Simulation summary

formula; space group; case; method; remark; E_surf with the bulk solid and H2 molecules as reference states [J/m^2]
Ge5Si; I-4m2, #119; (100) face, slab thickness 8.1 Å, H-passivated; DFT-LDA; doubtful: it includes the strain energy of another functional's geometry; 0.262
SnGe3; R3m; (11-20) surface, 8.3 Å film, hydrogen-capped; DFT (PBEsol); -; 0.356